Compound, Symmetry, System, Theory, Result
(001) B1 LuN surface, -, 7.0 Å film, GGA-PBEsol, valence band maximum below the vacuum level 3.31 eV
In3AlP3As, Cm, -, r²SCAN, theoretical band gap 0.91 eV